Simulation summary

The band of the O-H stretch of hydrogen-bonded OH bonded to two Hf (the 3rd highest in wavenumber of 3 such; one mode per cell) at the reacting site before the step O-H* + (O)2HfCl2* → (O)3HfCl* + HCl (earlier: HfCl4 binds at O-H and loses Cl as HCl, then the grafted group loses Cl as HCl to another O-H; one surface proton had also moved) on hydroxylated m-HfO₂(001) (7.6 μ-OH per nm²) (A_cell = 1.1 nm²) was studied in rev-vdW-DF2, where its mean length of the stretching bonds equals 1.015 Å.